Bi2Ge5Te8 (P-3m1): theory against experiment

### Density
| source | value | notes |
|---|---|---|
| experiment | 6.936 g/cm³ | trigonal, calculated from X-ray cell |
| r2SCAN+rVV10 | 6.86 g/cm³ | calculated |